Relaxed structures from a DFT study of these cases:
- As on Ga's site with added H near the interface of Al2O3 on As-terminated In0.5Ga0.5As(001)
- As on Ga's site near the interface of Al2O3 on As-terminated In0.5Ga0.5As(001)

They can include metastable forms and reference structures, such as a clean host or a free molecule. Learned potentials proposed many of the starting structures, and made any amorphous part.

A periodic cell (Al58As57Ga23H4In24O81), relaxed in HSE06:
247
Lattice="11.849 0 0 0 11.7451 0 -0.5169 -0.4714 31.2563" pbc="T T T"
As 0.944 0.766 0.234
As 7.957 2.098 0.227
As 4.175 4.753 0.201
As 8.14 7.774 0.274
As 10.697 4.888 0.397
H 5.279 5.787 0.361
As 0.703 6.554 0.479
As 3.489 9.379 0.646
As 9.622 9.725 0.637
In -0.004 2.806 1.557
In 5.824 8.767 1.55
Ga 2.689 11.516 1.597
Ga 8.553 0.044 1.736
In 5.75 2.99 1.674
Ga 2.663 5.777 1.885
Ga 9.043 5.978 1.861
In 11.729 8.66 1.869
As 4.151 1.355 3.006
As 10.123 1.431 3.094
As 7.422 4.453 3.104
As 4.232 7.241 3.176
As 7.286 10.218 3.199
As 1.457 4.178 3.279
As 1.428 10.18 3.294
As 10.188 7.331 3.503
In 5.705 -0.025 4.631
Ga 8.734 2.874 4.571
In 11.63 -0.071 4.657
Ga 2.894 2.79 4.658
In 5.765 5.771 4.684
Ga 2.85 8.694 4.668
In -0.079 5.698 4.77
Ga 8.701 8.803 4.754
As 1.453 1.376 6.1
As 7.366 1.41 6.08
As 10.081 4.276 6.146
As 4.173 10.217 6.129
As 4.227 4.255 6.16
As 1.497 7.24 6.166
As 7.342 7.275 6.15
As 10.087 10.235 6.195
Ga 2.808 -0.059 7.585
Ga 8.718 -0.037 7.606
In 11.714 2.829 7.606
Ga 2.843 5.752 7.593
Ga 8.739 5.799 7.591
In 11.714 8.719 7.612
In 5.776 8.765 7.612
In 5.823 2.829 7.651
As 4.197 7.242 9.034
As 1.435 10.257 9.046
As 4.198 1.366 9.103
As 10.108 1.379 9.084
As 1.449 4.323 9.069
As 7.414 4.328 9.095
As 10.104 7.251 9.084
As 7.372 10.23 9.083
Ga 2.854 8.787 10.417
Ga 2.809 2.855 10.531
In 5.801 5.818 10.519
Ga 8.743 8.756 10.545
In -0.147 -0.061 10.582
In 5.817 -0.066 10.605
Ga 8.795 2.865 10.567
In -0.167 5.76 10.562
As 1.455 7.373 11.854
As 1.42 1.459 12.034
As 4.233 4.317 11.999
As 7.377 7.25 12.005
As 4.233 10.114 11.972
As 10.114 10.202 12.04
As 7.39 1.461 12.058
As 10.188 4.227 12.104
Ga 2.82 -0.124 13.301
As 2.556 5.658 13.335
Ga 8.7 5.699 13.412
Ga 8.772 -0.017 13.503
In 5.75 8.62 13.544
In -0.175 8.657 13.489
In 5.771 2.848 13.621
In -0.063 2.845 13.763
As 3.979 7.029 14.845
As 1.414 10.267 14.78
As 4.112 1.245 14.861
As 10.05 7.08 14.879
As 7.416 10.217 14.872
As 7.334 4.403 15.078
As 10.145 1.325 15.169
As 1.459 4.088 15.513
Ga 2.774 8.809 16.199
Ga 8.774 8.694 16.28
In 5.628 11.473 16.345
Ga 8.691 2.885 16.501
Ga 2.682 2.262 16.643
In 5.446 5.587 16.581
In 11.513 5.672 16.577
In -0.103 11.458 16.634
As 0.703 7.932 17.475
As 6.513 7.886 17.453
H 8.434 0.264 17.728
As 7.312 1.286 17.775
As 4.596 9.52 17.774
As 2.139 0.253 17.925
As 4.548 3.356 17.851
As 10.599 9.408 17.896
As 9.915 4.473 18.294
H 1.107 7.745 18.924
Al 2.973 3.939 19.465
O 9.604 -0.265 19.745
O 1.375 4.649 19.76
O 6.833 5.896 19.83
Al -0.194 3.72 19.868
Al 6.868 7.837 19.875
O -0.01 1.93 19.954
Al 8.583 5.698 19.989
Al 1.55 1.003 20.128
O 6.906 9.621 20.142
Al 7.471 1.71 20.204
O 4.559 0.36 20.3
O 8.729 7.476 20.402
Al 10.396 1.023 20.512
O 9.131 2.306 20.536
Al 8.326 10.643 20.502
O 3.79 5.168 20.556
Al 4.508 1.992 20.683
O 2.712 2.47 20.669
O 6.13 2.782 20.709
Al 5.644 10.84 20.675
Al 5.441 5.752 20.889
O 7.147 0.143 20.992
Al 2.103 5.834 21.049
O 5.417 7.521 21.081
O 1.094 -0.121 21.361
O 2.606 7.513 21.417
O 11.133 3.838 21.596
O 8.719 4.941 21.61
O 0.371 6.365 21.616
Al 9.808 8.226 21.665
O -0.34 8.863 21.868
O 9.104 9.854 21.879
Al 9.323 3.306 22.021
Al 4.112 8.32 22.015
O 4.719 10.039 22.025
O 10.476 0.716 22.292
O 6.219 5.121 22.406
Al 1.055 7.828 22.406
Al 0.608 10.372 22.407
O 4.413 2.653 22.462
Al 6.17 3.313 22.455
O 1.981 4.741 22.494
Al 0.184 4.953 22.636
O 7.787 2.541 22.661
Al 2.705 3.166 22.7
Al 7.904 5.877 22.923
O 9.246 7.149 22.989
O 1.902 9.374 23.048
Al 9.702 10.831 23.228
Al 11.406 1.824 23.329
O 1.226 2.422 23.296
Al 4.772 10.971 23.595
O 10.096 2.979 23.675
O 4.085 7.716 23.718
O 5.875 0.735 23.759
O 11.369 10.701 23.846
O 8.447 0.004 24.028
Al 7.457 1.468 24.021
O 3.522 0.507 24.119
O 1.223 7.269 24.1
O 7.065 7.021 24.248
O 6.099 3.144 24.31
O 11.433 5.149 24.319
Al 4.622 1.935 24.43
O 8.305 4.839 24.384
O 6.104 9.993 24.379
O 9.012 9.416 24.521
O 3.216 3.28 24.595
Al 8.782 7.695 24.627
Al 2.561 8.549 24.568
Al 5.367 7.168 24.787
Al 9.947 4.27 24.892
O 3.741 9.959 24.856
O -0.023 1.381 25
Al 7.683 10.43 24.965
Al 6.66 4.629 25.092
Al 1.526 2.381 25.19
O 5.088 5.464 25.258
Al 0.81 6.05 25.332
Al -0.143 -0.295 25.408
Al 3.005 -0.303 25.674
O 7.885 1.66 25.808
Al 3.58 4.593 25.796
O 2.473 5.892 25.945
O 1.342 10.734 25.949
O 9.563 6.97 25.961
Al 5.294 9.831 25.998
O 0.99 3.685 26.219
O 2.449 1.298 26.276
O 4.926 1.971 26.257
O 5.307 8.073 26.317
O 2.212 8.426 26.322
O 9.853 3.44 26.444
O 10.316 0.043 26.492
Al 9.507 1.658 26.608
O 7.084 10.236 26.6
Al 6.541 2.336 26.75
O 6.809 4.098 26.742
O 0.292 6.687 26.913
O 4.402 11.106 26.874
Al 10.586 7.536 27.24
O 11.137 9.238 27.269
Al 1.127 9.544 27.349
O 3.495 3.844 27.445
Al 3.49 2.026 27.529
Al 2.141 6.973 27.474
Al 1.108 3.651 27.961
Al 10.616 10.812 27.992
Al 5.2 7.606 28.052
Al 9.687 3.703 28.295
Al 6.753 4.841 28.341
O 3.827 6.519 28.252
Al 7.673 10.012 28.262
O 9.366 1.931 28.373
O 6.888 2.013 28.41
O 6.583 6.574 28.437
O 8.388 8.463 28.387
O 0.452 11.111 28.389
O 1.843 2.121 28.605
Al 4.742 11.216 28.637
O 11.351 4.095 28.661
O 1.681 5.274 28.7
O 1.775 8.437 28.662
O 9.034 11.112 28.709
O 8.457 4.904 28.759
O 10.331 6.749 28.829
O 4.701 9.15 28.775
O 4.444 1.332 28.896
Al 3.609 4.881 28.965
O 6.535 11.171 29.013
Al 8.435 6.858 29.101
Al 7.987 0.804 29.197
O 5.419 4.085 29.199
O 2.97 11.031 29.176
Al 1.547 0.452 29.344
Al -0.095 5.72 29.337
Al 3.06 9.271 29.582
Al 5.666 2.348 29.683
H 9.516 9.452 30.461

A periodic cell (Al58As57Ga23H5In24O81, charge -1), relaxed in r2SCAN:
248
Lattice="11.849 0 0 0 11.7451 0 -0.5169 -0.4714 31.2563" pbc="T T T"
As 0.951 0.751 0.223
As 7.953 2.083 0.226
As 4.152 4.707 0.183
As 8.136 7.745 0.248
As 10.674 4.849 0.39
H 5.263 5.731 0.364
As 0.692 6.524 0.477
As 3.493 9.373 0.633
As 9.623 9.707 0.619
In -0.02 2.773 1.562
In 5.815 8.727 1.553
Ga 2.673 11.486 1.606
Ga 8.549 0.015 1.724
In 5.747 2.95 1.682
Ga 2.649 5.731 1.872
Ga 9.031 5.949 1.854
In 11.711 8.627 1.881
As 4.137 1.317 3.01
As 10.109 1.391 3.089
As 7.415 4.427 3.106
As 4.21 7.187 3.161
As 7.287 10.186 3.188
As 1.46 4.141 3.272
As 1.419 10.144 3.301
As 10.163 7.294 3.509
Ga 8.725 2.834 4.566
In 5.698 11.673 4.634
Ga 2.886 2.759 4.662
In 5.741 5.729 4.691
Ga 2.838 8.637 4.659
In 11.611 11.637 4.667
In 11.769 5.659 4.766
Ga 8.678 8.768 4.76
As 1.445 1.344 6.086
As 7.361 1.371 6.072
As 10.082 4.226 6.125
As 7.311 7.245 6.146
As 4.17 10.135 6.105
As 4.206 4.217 6.176
As 1.486 7.201 6.172
As 10.064 10.194 6.198
Ga 8.735 5.762 7.546
Ga 2.8 11.615 7.524
Ga 8.701 -0.076 7.614
In 11.714 2.795 7.619
Ga 2.827 5.72 7.619
In 11.69 8.674 7.628
In 5.816 2.781 7.66
In 5.741 8.701 7.658
As 4.189 1.247 9.031
As 7.443 4.295 9.046
As 1.426 10.238 9.011
As 10.1 1.337 9.082
As 1.458 4.272 9.095
As 4.16 7.185 9.097
As 10.058 7.2 9.067
As 7.36 10.186 9.091
Ga 2.775 8.764 10.44
Ga 2.846 2.721 10.481
In 5.796 5.683 10.526
In -0.161 -0.116 10.588
In 5.787 -0.126 10.623
Ga 8.784 2.836 10.551
In 11.636 5.711 10.554
Ga 8.706 8.699 10.569
As 1.223 7.478 11.823
As 4.32 4.045 11.886
As 1.412 1.415 12.02
As 7.409 1.406 12.036
As 7.302 7.224 12.025
As 4.195 10.065 12.005
As 10.141 4.208 12.111
As 10.082 10.172 12.052
H 3.919 6.858 12.245
As 2.911 6.026 13.053
Ga 2.808 -0.141 13.322
Ga 8.673 5.718 13.417
Ga 8.797 -0.006 13.486
In 5.808 2.773 13.596
In 11.608 8.697 13.591
In -0.03 2.875 13.742
In 5.75 8.644 13.655
As 4.108 1.241 14.868
As 9.995 7.089 14.933
As 1.423 10.279 14.85
As 7.452 10.268 14.898
As 3.971 7.196 15.048
As 10.157 1.365 15.145
As 7.302 4.418 15.065
As 1.526 4.228 15.361
Ga 8.774 8.746 16.338
In 5.653 -0.225 16.371
Ga 2.794 8.921 16.389
Ga 8.706 2.933 16.463
In 11.561 5.684 16.545
Ga 2.661 2.395 16.561
In 5.466 5.659 16.615
In -0.116 -0.231 16.658
As 6.554 7.947 17.527
As 0.712 7.953 17.549
H 8.456 0.322 17.726
As 7.342 1.352 17.755
As 4.54 3.4 17.838
As 2.129 0.405 17.902
As 4.678 9.638 17.938
As 10.607 9.45 17.951
As 9.939 4.509 18.286
H 1.053 7.718 19.009
Al 2.973 3.969 19.453
O 9.596 -0.243 19.762
O 1.376 4.681 19.758
O 6.858 5.894 19.845
Al -0.195 3.749 19.864
Al 6.906 7.842 19.917
O -0.007 1.96 19.972
Al 8.612 5.702 19.988
Al 1.569 1.05 20.134
Al 7.473 1.741 20.174
O 6.935 9.608 20.204
O 4.502 0.4 20.334
O 8.755 7.478 20.42
Al 10.399 1.048 20.509
O 9.133 2.328 20.538
Al 8.313 10.67 20.527
O 3.796 5.185 20.562
Al 5.586 10.826 20.563
Al 4.513 2.039 20.678
O 2.706 2.525 20.701
O 6.141 2.824 20.702
O 7.104 0.17 20.929
Al 5.456 5.753 20.892
Al 2.106 5.861 21.044
O 5.437 7.519 21.098
O 1.124 -0.087 21.363
O 2.612 7.536 21.413
O 11.138 3.862 21.6
O 8.734 4.958 21.62
O 0.366 6.399 21.612
Al 9.834 8.25 21.664
O -0.318 8.902 21.861
O 9.117 9.875 21.893
Al 9.331 3.323 22.026
Al 4.127 8.333 22.004
O 4.71 10.05 21.992
O 10.487 0.737 22.294
O 6.232 5.14 22.422
Al 1.064 7.857 22.405
Al 0.638 10.404 22.404
O 4.429 2.686 22.468
Al 6.186 3.334 22.456
O 1.981 4.774 22.499
Al 0.181 4.987 22.632
O 7.799 2.557 22.666
Al 2.707 3.19 22.671
Al 7.922 5.908 22.923
O 9.287 7.167 22.997
O 1.92 9.398 23.053
Al 9.731 10.865 23.221
Al 11.415 1.849 23.332
O 1.236 2.441 23.294
Al 4.787 10.99 23.552
O 10.101 2.998 23.685
O 4.095 7.726 23.713
O 5.885 0.751 23.753
O 11.395 10.726 23.844
O 8.461 0.023 24.017
Al 7.466 1.483 24.021
O 3.525 0.527 24.098
O 1.231 7.291 24.101
O 7.089 7.066 24.233
O 6.112 3.155 24.314
O 11.437 5.173 24.318
O 6.124 10.005 24.35
Al 4.628 1.955 24.415
O 8.313 4.862 24.388
O 9.05 9.438 24.541
O 3.224 3.3 24.596
Al 8.809 7.717 24.63
Al 2.581 8.566 24.565
Al 5.39 7.191 24.774
O 3.761 9.979 24.839
Al 9.954 4.297 24.9
Al 7.702 10.443 24.948
O -0.018 1.407 25.01
Al 6.676 4.635 25.096
Al 1.538 2.407 25.184
O 5.114 5.486 25.26
Al 0.825 6.057 25.325
Al -0.128 -0.275 25.408
Al 3.018 -0.285 25.656
O 7.898 1.668 25.811
Al 3.604 4.613 25.788
O 2.492 5.909 25.937
O 1.359 10.747 25.94
O 9.573 6.962 25.963
Al 5.307 9.855 25.972
O 0.99 3.711 26.214
O 2.456 1.314 26.269
O 4.936 1.976 26.251
O 5.323 8.097 26.305
O 2.243 8.443 26.325
O 10.322 0.047 26.487
O 9.863 3.458 26.45
Al 9.525 1.67 26.603
O 7.095 10.26 26.585
O 6.822 4.099 26.744
Al 6.551 2.336 26.754
O 0.307 6.7 26.906
O 4.411 11.12 26.867
Al 10.599 7.546 27.235
O 11.152 9.247 27.261
Al 1.146 9.558 27.343
O 3.51 3.857 27.438
Al 3.503 2.037 27.522
Al 2.157 6.982 27.473
Al 1.115 3.666 27.958
Al 5.215 7.624 28.038
Al 10.624 10.818 27.989
O 3.846 6.531 28.246
Al 7.684 10.023 28.247
Al 9.7 3.71 28.303
Al 6.765 4.852 28.336
O 9.382 1.936 28.375
O 6.897 2.023 28.419
O 6.598 6.587 28.412
O 8.404 8.471 28.362
O 0.463 11.128 28.376
O 1.85 2.135 28.601
Al 4.75 11.223 28.632
O 11.364 4.11 28.666
O 1.695 5.297 28.688
O 1.778 8.444 28.663
O 9.045 11.117 28.71
O 8.471 4.916 28.755
O 10.347 6.763 28.829
O 4.708 9.163 28.77
O 4.452 1.342 28.892
Al 3.628 4.892 28.962
O 6.543 11.177 29.004
Al 8.447 6.866 29.088
Al 7.999 0.81 29.2
O 5.431 4.101 29.197
O 2.974 11.039 29.168
Al 1.554 0.464 29.34
Al -0.075 5.738 29.334
Al 3.067 9.278 29.58
Al 5.669 2.36 29.694
H 9.545 9.42 30.447

A periodic cell (Al58As57Ga23H5In24O81, charge -1), relaxed in r2SCAN:
248
Lattice="11.849 0 0 0 11.7451 0 -0.5169 -0.4714 31.2563" pbc="T T T"
As 0.946 0.761 0.228
As 7.95 2.092 0.227
As 4.156 4.726 0.192
As 8.14 7.763 0.253
As 10.696 4.877 0.393
H 5.268 5.751 0.356
As 0.717 6.549 0.489
As 3.5 9.38 0.635
As 9.632 9.723 0.625
In -0.009 2.794 1.568
In 5.825 8.75 1.564
Ga 2.676 11.495 1.604
Ga 8.554 0.031 1.741
In 5.753 2.972 1.69
Ga 2.666 5.749 1.899
Ga 9.041 5.969 1.852
In 11.728 8.652 1.886
As 4.144 1.326 2.998
As 10.12 1.413 3.097
As 7.431 4.446 3.106
As 4.231 7.218 3.179
As 7.299 10.201 3.207
As 1.468 4.152 3.289
As 1.432 10.166 3.31
As 10.181 7.311 3.5
In 5.697 -0.049 4.64
Ga 8.735 2.856 4.577
Ga 2.895 2.747 4.664
In 5.771 5.756 4.696
Ga 2.858 8.669 4.681
In 11.625 11.66 4.68
In -0.072 5.687 4.775
Ga 8.716 8.782 4.77
As 1.464 1.343 6.115
As 7.369 1.389 6.077
As 4.229 4.215 6.143
As 10.088 4.255 6.138
As 4.151 10.209 6.133
As 1.486 7.238 6.17
As 7.356 7.26 6.155
As 10.097 10.205 6.214
Ga 2.831 5.712 7.55
Ga 8.724 -0.059 7.608
In 11.719 2.805 7.61
Ga 8.76 5.78 7.591
In 5.778 8.769 7.597
Ga 2.722 11.592 7.648
In 5.83 2.807 7.662
In -0.052 8.789 7.691
As 4.255 7.14 8.934
As 4.185 1.326 9.069
As 10.132 1.333 9.085
As 1.473 4.294 9.066
As 7.475 4.274 9.085
As 10.128 7.248 9.057
As 7.386 10.204 9.092
As 1.619 10.081 9.21
In -0.059 -0.148 10.489
Ga 2.848 2.817 10.529
In -0.172 5.729 10.534
In 5.843 5.773 10.484
In 5.828 -0.058 10.588
Ga 8.833 2.821 10.563
Ga 8.775 8.725 10.555
Ga 3.392 8.207 10.967
H 4.388 7.309 11.898
As 1.395 1.46 12.01
As 4.268 4.27 11.964
As 7.404 7.228 11.993
As 1.376 7.272 11.969
As 10.137 10.215 12.013
As 7.421 1.439 12.055
As 10.187 4.213 12.104
As 4.251 10.228 12.052
Ga 2.78 -0.068 13.327
As 2.538 5.533 13.416
Ga 8.714 5.701 13.404
Ga 8.782 -0.049 13.489
In 5.712 8.58 13.512
In -0.209 8.679 13.511
In 5.783 2.829 13.582
In -0.076 2.825 13.751
As 1.423 10.257 14.798
As 4.112 1.265 14.875
As 3.948 6.992 14.888
As 10.03 7.085 14.899
As 7.437 10.178 14.854
As 7.338 4.39 15.064
As 10.142 1.3 15.167
As 1.398 4.061 15.568
Ga 2.78 8.788 16.218
Ga 8.778 8.707 16.307
In 5.644 11.447 16.303
Ga 8.681 2.864 16.474
In 5.475 5.59 16.591
In 11.479 5.685 16.6
In -0.106 11.443 16.65
Ga 2.703 2.259 16.665
As 0.716 7.92 17.515
As 6.526 7.893 17.47
H 8.428 0.257 17.727
As 7.308 1.278 17.765
As 4.594 9.536 17.79
As 2.13 0.266 17.948
As 4.547 3.353 17.896
As 10.601 9.396 17.943
As 9.881 4.474 18.305
H 1.122 7.729 18.965
Al 2.949 3.968 19.458
O 9.604 -0.259 19.748
O 1.353 4.679 19.754
O 6.819 5.902 19.836
Al -0.215 3.742 19.858
Al 6.863 7.85 19.88
O -0.016 1.951 19.957
Al 8.57 5.701 19.987
Al 1.551 1.033 20.137
O 6.9 9.634 20.147
Al 7.474 1.724 20.184
O 4.554 0.401 20.298
O 8.717 7.483 20.411
Al 10.395 1.035 20.509
O 9.13 2.314 20.54
Al 8.32 10.653 20.504
Al 4.513 2.052 20.623
O 3.771 5.194 20.555
O 2.688 2.505 20.681
O 6.153 2.816 20.698
Al 5.631 10.866 20.654
Al 5.427 5.768 20.895
O 7.144 0.162 20.988
Al 2.084 5.862 21.041
O 5.41 7.539 21.085
O 1.106 -0.085 21.382
O 2.592 7.538 21.414
O 11.121 3.858 21.593
O 8.709 4.954 21.615
O 0.348 6.395 21.614
Al 9.814 8.237 21.657
O -0.338 8.897 21.865
O 9.094 9.86 21.883
Al 9.317 3.32 22.023
Al 4.103 8.343 22.008
O 4.707 10.062 22.011
O 10.474 0.724 22.292
O 4.415 2.685 22.439
Al 6.17 3.332 22.447
O 6.209 5.143 22.414
Al 1.046 7.853 22.408
Al 0.617 10.398 22.414
O 1.965 4.764 22.488
Al 0.167 4.977 22.629
O 7.787 2.559 22.669
Al 2.695 3.179 22.663
Al 7.901 5.904 22.921
O 9.271 7.158 22.991
O 1.907 9.395 23.053
Al 9.707 10.847 23.221
Al 11.402 1.836 23.332
O 1.221 2.436 23.289
Al 4.769 10.991 23.579
O 5.869 0.75 23.748
O 10.091 2.992 23.68
O 4.082 7.728 23.711
O 11.372 10.715 23.85
O 8.447 0.018 24.02
Al 7.452 1.478 24.018
O 3.51 0.526 24.106
O 1.217 7.287 24.101
O 7.073 7.065 24.226
O 6.091 3.156 24.305
O 11.422 5.168 24.313
Al 4.615 1.956 24.415
O 8.296 4.859 24.385
O 6.109 10.008 24.364
O 9.03 9.432 24.532
O 3.213 3.297 24.587
Al 8.795 7.711 24.626
Al 2.565 8.562 24.571
Al 5.376 7.187 24.774
O 3.744 9.976 24.847
Al 9.94 4.29 24.896
O -0.029 1.397 25.008
Al 7.69 10.44 24.96
Al 6.66 4.627 25.097
Al 1.525 2.402 25.181
O 5.101 5.483 25.258
Al 0.812 6.05 25.324
Al -0.146 -0.283 25.411
Al 3.002 -0.286 25.666
O 7.879 1.665 25.809
Al 3.59 4.609 25.786
O 2.48 5.907 25.934
O 1.343 10.744 25.943
O 9.559 6.962 25.962
Al 5.295 9.85 25.987
O 0.978 3.71 26.208
O 2.442 1.314 26.272
O 4.922 1.976 26.25
O 5.31 8.09 26.306
O 2.228 8.44 26.329
O 9.847 3.453 26.445
O 10.304 0.042 26.487
Al 9.506 1.666 26.603
O 7.085 10.252 26.596
O 6.809 4.094 26.745
Al 6.535 2.331 26.76
O 0.294 6.699 26.899
O 4.401 11.123 26.869
Al 10.588 7.539 27.238
O 11.138 9.243 27.263
Al 1.131 9.556 27.349
O 3.495 3.856 27.436
Al 3.488 2.038 27.526
Al 2.138 6.978 27.475
Al 1.101 3.665 27.954
Al 5.2 7.618 28.041
Al 10.609 10.815 27.992
O 3.829 6.528 28.245
Al 9.685 3.707 28.299
Al 6.752 4.85 28.338
Al 7.672 10.017 28.26
O 9.366 1.934 28.373
O 6.883 2.017 28.421
O 6.586 6.585 28.418
O 8.397 8.467 28.366
O 0.448 11.126 28.378
O 1.836 2.135 28.599
Al 4.737 11.224 28.637
O 11.349 4.103 28.662
O 1.678 5.292 28.689
O 1.764 8.442 28.666
O 9.031 11.115 28.714
O 8.458 4.911 28.757
O 10.338 6.756 28.832
O 4.695 9.161 28.764
O 4.439 1.342 28.895
Al 3.612 4.89 28.966
O 6.529 11.173 29.012
Al 8.439 6.864 29.097
Al 7.986 0.808 29.208
O 5.416 4.097 29.194
O 2.959 11.037 29.163
Al 1.54 0.464 29.342
Al -0.096 5.723 29.359
Al 3.055 9.276 29.581
Al 5.658 2.359 29.701
H 9.55 9.44 30.452

A periodic cell (Al58As57Ga23H5In24O81, net moment 1 μB), relaxed in r2SCAN:
248
Lattice="11.849 0 0 0 11.7451 0 -0.5169 -0.4714 31.2563" pbc="T T T"
As 0.945 0.748 0.227
As 7.953 2.082 0.236
As 4.151 4.717 0.196
As 8.133 7.748 0.257
As 10.673 4.854 0.399
H 5.262 5.741 0.377
As 0.692 6.525 0.483
As 3.491 9.371 0.637
As 9.619 9.71 0.629
In 5.816 8.731 1.55
In -0.022 2.774 1.56
Ga 2.672 11.487 1.603
Ga 8.544 0.018 1.733
In 5.742 2.958 1.68
Ga 2.647 5.737 1.885
Ga 9.029 5.954 1.86
In 11.713 8.63 1.877
As 4.133 1.321 3.01
As 10.107 1.398 3.097
As 7.412 4.43 3.11
As 4.211 7.201 3.174
As 7.281 10.187 3.197
As 1.453 4.139 3.28
As 1.418 10.147 3.302
As 10.164 7.302 3.512
In 5.691 -0.065 4.63
Ga 8.719 2.841 4.566
Ga 2.882 2.756 4.662
In 5.743 5.734 4.69
Ga 2.836 8.65 4.664
In 11.611 11.639 4.663
In 11.763 5.664 4.762
Ga 8.679 8.773 4.759
As 1.445 1.337 6.098
As 7.356 1.373 6.074
As 10.073 4.238 6.132
As 4.163 10.158 6.121
As 4.203 4.221 6.17
As 1.485 7.204 6.169
As 7.318 7.247 6.153
As 10.063 10.199 6.2
Ga 8.697 -0.073 7.607
In 5.807 2.784 7.646
In 11.701 2.791 7.604
Ga 2.827 5.722 7.602
Ga 8.736 5.771 7.558
In 5.747 8.716 7.642
In 11.691 8.677 7.614
Ga 2.797 11.626 7.556
As 7.435 4.288 9.047
As 1.421 10.222 9.033
As 4.183 1.285 9.066
As 10.091 1.34 9.08
As 1.444 4.279 9.075
As 4.16 7.193 9.075
As 10.071 7.213 9.08
As 7.36 10.192 9.09
Ga 2.793 8.751 10.441
Ga 2.787 2.747 10.489
Ga 8.774 2.831 10.547
In 5.819 5.732 10.493
In 11.621 5.677 10.546
In -0.169 -0.109 10.578
In 5.784 -0.125 10.615
Ga 8.711 8.711 10.562
As 1.254 7.413 11.843
As 4.332 4.082 11.884
As 1.396 1.415 12.025
As 7.395 1.412 12.034
As 7.32 7.234 12.022
As 4.198 10.066 12
As 10.086 10.174 12.05
As 10.124 4.196 12.108
H 4.011 6.94 12.178
As 3.046 6.086 13.01
Ga 2.808 -0.14 13.306
Ga 8.676 5.715 13.413
Ga 8.796 0 13.494
In 5.82 2.776 13.634
In 5.791 8.68 13.634
In 11.603 8.685 13.589
In -0.058 2.866 13.735
As 1.409 10.284 14.822
As 4.101 1.24 14.854
As 9.989 7.087 14.928
As 7.453 10.29 14.914
As 4.036 7.181 15.02
As 7.325 4.413 15.074
As 10.152 1.36 15.158
As 1.518 4.263 15.279
Ga 8.773 8.746 16.33
Ga 2.766 8.907 16.329
In 5.628 -0.221 16.384
Ga 2.66 2.441 16.511
Ga 8.706 2.92 16.492
In 11.559 5.678 16.53
In 5.496 5.622 16.637
In -0.117 -0.238 16.657
As 0.709 7.944 17.524
As 6.541 7.937 17.499
H 8.435 0.31 17.738
As 7.324 1.342 17.778
As 4.53 3.404 17.811
As 2.126 0.447 17.863
As 10.608 9.444 17.945
As 4.629 9.597 17.875
As 9.945 4.504 18.278
H 1.081 7.727 18.978
Al 2.98 3.959 19.455
O 9.605 -0.242 19.749
O 1.382 4.673 19.754
O 6.852 5.9 19.829
Al -0.189 3.748 19.868
Al 6.896 7.849 19.902
O -0.007 1.961 19.967
Al 8.606 5.708 19.983
Al 1.564 1.05 20.116
Al 7.47 1.743 20.204
O 6.927 9.627 20.167
O 4.533 0.381 20.311
O 8.748 7.486 20.407
Al 10.401 1.048 20.51
O 9.135 2.331 20.534
Al 8.328 10.667 20.516
O 3.801 5.179 20.555
Al 5.626 10.843 20.632
Al 4.504 2.007 20.714
O 2.718 2.506 20.675
O 6.119 2.814 20.706
Al 5.455 5.759 20.886
O 7.132 0.168 20.97
Al 2.11 5.855 21.042
O 5.437 7.528 21.087
O 1.13 -0.103 21.332
O 2.618 7.531 21.412
O 11.135 3.868 21.597
O 8.726 4.961 21.612
O 0.37 6.397 21.606
Al 9.836 8.245 21.659
O -0.316 8.899 21.857
O 9.117 9.869 21.883
Al 9.329 3.328 22.024
Al 4.127 8.332 22.011
O 4.725 10.05 22.012
O 10.492 0.736 22.289
O 6.226 5.142 22.412
Al 1.068 7.855 22.403
Al 0.642 10.403 22.396
O 4.416 2.672 22.478
Al 6.176 3.337 22.459
O 1.978 4.767 22.496
Al 0.178 4.991 22.632
O 7.791 2.557 22.653
Al 2.705 3.193 22.713
Al 7.916 5.908 22.924
O 9.287 7.164 22.99
O 1.925 9.396 23.048
Al 9.728 10.849 23.224
Al 11.407 1.844 23.342
O 1.232 2.428 23.305
Al 4.787 10.984 23.578
O 5.885 0.749 23.75
O 10.094 2.999 23.682
O 4.099 7.723 23.715
O 11.4 10.727 23.837
O 8.465 0.023 24.015
Al 7.468 1.481 24.016
O 3.527 0.521 24.112
O 1.232 7.288 24.098
O 7.09 7.072 24.223
O 6.109 3.154 24.312
O 11.437 5.17 24.318
Al 4.63 1.948 24.427
O 8.307 4.861 24.386
O 6.128 10.008 24.367
O 9.052 9.44 24.532
O 3.222 3.3 24.604
Al 8.81 7.718 24.624
Al 2.58 8.563 24.569
Al 5.394 7.189 24.778
O 3.762 9.972 24.85
Al 9.951 4.297 24.901
O -0.034 1.405 25.023
Al 7.708 10.447 24.96
Al 6.676 4.626 25.106
Al 1.527 2.399 25.2
O 5.118 5.484 25.263
Al 0.824 6.057 25.328
Al -0.134 -0.284 25.409
Al 3.016 -0.292 25.668
O 7.897 1.665 25.809
Al 3.606 4.613 25.797
O 2.49 5.905 25.939
O 1.355 10.743 25.943
O 9.572 6.963 25.959
Al 5.314 9.85 25.989
O 0.986 3.706 26.224
O 2.454 1.309 26.278
O 4.938 1.971 26.257
O 5.328 8.091 26.312
O 2.238 8.438 26.327
O 9.86 3.456 26.449
O 10.313 0.033 26.487
Al 9.527 1.664 26.599
O 7.103 10.258 26.597
Al 6.553 2.326 26.762
O 6.821 4.09 26.752
O 0.305 6.695 26.909
O 4.413 11.117 26.875
Al 10.597 7.54 27.236
O 11.15 9.241 27.264
Al 1.142 9.553 27.347
O 3.513 3.854 27.443
Al 3.502 2.035 27.53
Al 2.155 6.979 27.476
Al 1.11 3.661 27.967
Al 5.215 7.617 28.045
Al 10.622 10.812 27.992
O 3.844 6.526 28.249
Al 9.697 3.706 28.3
Al 6.763 4.843 28.345
Al 7.685 10.018 28.261
O 9.382 1.93 28.372
O 6.899 2.018 28.426
O 6.598 6.579 28.423
O 8.4 8.466 28.373
O 0.461 11.124 28.38
O 1.85 2.132 28.608
Al 4.75 11.219 28.641
O 11.359 4.105 28.674
O 1.693 5.291 28.695
O 1.776 8.439 28.667
O 9.047 11.112 28.723
O 8.47 4.908 28.762
O 10.344 6.758 28.831
O 4.708 9.158 28.776
O 4.451 1.338 28.899
Al 3.626 4.888 28.968
O 6.543 11.174 29.015
Al 8.445 6.859 29.092
Al 8.003 0.806 29.206
O 5.428 4.095 29.208
O 2.973 11.035 29.174
Al 1.552 0.459 29.343
Al -0.078 5.735 29.337
Al 3.065 9.273 29.582
Al 5.67 2.353 29.699
H 9.532 9.429 30.456
